DFT results

1. UCo4Sn (F-43m): r2SCAN absorption of a small sphere in water (400 to 700 nm) 10 μm²/μm³, absorption of a small sphere in water (700 to 1350 nm) 2.8 μm²/μm³
2. Cu2La4Ni5 (P2/m): r2SCAN interband ε2 (0.5 eV) 56, interband ε2 (0.75 eV) 42, interband ε2 (1 eV) 31, interband ε2 (1.25 eV) 26, interband ε2 (1.5 eV) 22, interband ε2 (2 eV) 21
3. RbK2MoS4 (C2): HSE06 sizes of the largest moments within atomic spheres (Mo) 0.57 μB
4. TlPdH2F8 (P-1): r²SCAN+rVV10 shifted to the HSE06 gap refractive index at 589 nm (at 48° from c) 1.67, refractive index at 589 nm (at 40° from b) 1.74, refractive index at 589 nm (at 4° from a) 2.13